{"compound": "(001)-oriented CCaMn surface", "space_group": "No. 129", "method": "r2SCAN", "H adsorption energy (r2SCAN) [eV]": -0.68, "N adsorption energy (r2SCAN) [eV]": -1.89, "E_ads(H) − E_ads(N) (r2SCAN) [eV]": 1.21}
{"compound": "Rh₄Y₃Zr", "space_group": "No. 123", "method": "r2SCAN", "modulus of rigidity (G) [GPa]": 37, "Young modulus [GPa]": 102}